Simulation summary

| formula | space group | theory | 24 component of the elastic stiffness tensor in Voigt notation [GPa] | 25 component of the elastic stiffness tensor in Voigt notation [GPa] | 26 component of the elastic stiffness tensor in Voigt notation [GPa] | 34 component of the elastic stiffness tensor in Voigt notation [GPa] | 35 component of the elastic stiffness tensor in Voigt notation [GPa] | 36 component of the elastic stiffness tensor in Voigt notation [GPa] |
|---|---|---|---|---|---|---|---|---|
| AgMnP2O8 | #2 | r2SCAN+U | -1.4 | 10.5 | -5.0 | 15.5 | 29.5 | 9.9 |